Q: What does AM05 give for BaCu2HfS4 in I222, #23 (uniaxial strain ∥ [100]: +2.4%)?
A: The E(ε) − E(0) is 2.695 meV per atom and the uniaxial stress (tension positive) is 1.589 GPa.

Q: What does HSE03 give for RhPtAl2 in P4/mmm?
A: The volume is 14 A^3/atom.

Task: estimate the rVV10 result for PdPtAg10 in C2/m, #12.
Answer: DOS near EF (about ±0.4 eV) 0.276 states/eV per atom

Q: What does SCAN+rVV10 give for scandium(III) sulfide (Sc2S3) in R-3, #148 (at 1.5 GPa)?
A: The volume is 21 A^3/atom.